Computed values

Task: estimate the hybrid DFT (HSE06) result for Ta3MoSnP3 (Amm2, orthorhombic).
Answer: mean density of states in a window of roughly ±0.2 eV centred on EF 0.312 states/eV per atom

Task: estimate the WC result for Ti2Se (P6_3/mmc, hexagonal).
Answer: mean density of states in a window of roughly ±0.2 eV centred on EF 0.608 states/eV per atom

Q: What does SCAN give for MoTaSe4 (P-6m2, hexagonal) (with the lattice vectors of MoVSe4)?
A: The mean density of states in a window of roughly ±0.2 eV centred on EF is 0.415 states/eV per atom.

Q: What does TASK give for LaY2Ga (P4/mmm)?
A: The mean density of states in a window of roughly ±0.2 eV centred on EF is 0.798 states/eV per atom and the average electron speed at the Fermi level is 3.665 10⁵ m/s.

Task: estimate the WC result for Mn3Ni (Pm-3m) (remark: doubtful).
Answer: mean density of states in a window of roughly ±0.2 eV centred on EF 1.335 states/eV per atom and average electron speed at the Fermi level 2.718 10⁵ m/s

Q: What does HISS+SOC give for Mo4GeSn3 (P-6m2, hexagonal)?
A: The mean density of states in a window of roughly ±0.2 eV centred on EF is 0.327 states/eV per atom.

Task: estimate the WC result for Cu2GeS2Se (Imm2, orthorhombic) ((001) plane strained biaxially by -1%).
Answer: mean density of states in a window of roughly ±0.2 eV centred on EF 0.057 states/eV per atom

Q: What does MS-PBEl give for Ta2Nb2CN (P3m1, trigonal) ((0001) plane strained biaxially by +2%)?
A: The mean density of states in a window of roughly ±0.2 eV centred on EF is 0.384 states/eV per atom, the E_strain is 15.34 meV per atom and the average of the two in-plane principal stresses (tension taken as positive) is 9.051 GPa.

Q: What does LAK give for PtAl (Pm-3m, cubic) (with the lattice vectors of PtCu)?
A: The mean density of states in a window of roughly ±0.2 eV centred on EF is 0.304 states/eV per atom and the average electron speed at the Fermi level is 10.88 10⁵ m/s.

Task: estimate the PBEsol+D3(BJ) result for AgHgSbO4 (I-4).
Answer: mean density of states in a window of roughly ±0.2 eV centred on EF 0.158 states/eV per atom

Q: What does DFT-PBEsol give for Pt2CuAl (P4/mmm, tetragonal)?
A: The mean density of states in a window of roughly ±0.2 eV centred on EF is 0.187 states/eV per atom and the average electron speed at the Fermi level is 5.912 10⁵ m/s.

Task: estimate the DFT (LDA) result for BaPtZnIn (R3m, rhombohedral) (uniaxial [0001] strain of +1.5%).
Answer: mean density of states in a window of roughly ±0.2 eV centred on EF 0.486 states/eV per atom, average electron speed at the Fermi level 4.846 10⁵ m/s, E_strain 0.714 meV per atom and applied uniaxial stress (σ > 0 for tension) 0.783 GPa